DD-r2SCAN predicts that the Ir interstitial (Irᵢ) in baddeleyite-type hafnium dioxide (net magnetization 1 μB (q = +4), 0 μB (q = +3)) (remark: an unsure charge correction; such values missed their lab check) has a lattice relaxation energy in charge state +4, starting from the relaxed structure of charge state +3 of 0.87 eV, a Huang–Rhys factor in charge state +4, starting from the geometry of charge state +3 of 19, an effective phonon energy ħΩ in charge state +4, along the +4/+3 configuration coordinate of 39 meV, a lattice relaxation energy in charge state +3, starting from the relaxed structure of charge state +4 of 0.89 eV, a Huang–Rhys factor in charge state +3, starting from the geometry of charge state +4 of 19 and an effective phonon energy ħΩ in charge state +3, along the +4/+3 configuration coordinate of 38 meV.